First-principles data

low-density amorphous InGaZnO4 (4.75 g/cm³), 12 O atoms (those within 4 Å of the defect) at interstitial H (charge -1; as H on metal; nearest metals Zn at 1.7 Å, In at 2.2 Å, In at 2.2 Å, Ga at 2.9 Å and In at 3.3 Å); r²SCAN (remark: not checked against measurements; a learned potential made the glass; usually not the lowest form at this charge; includes a lasting rearrangement of the glass; without the cell's charged background, about 0.2 eV higher per unit of positive charge); average initial-state O 1s core-level binding energy shift relative to the same atoms in the defect-free structure: -0.19 eV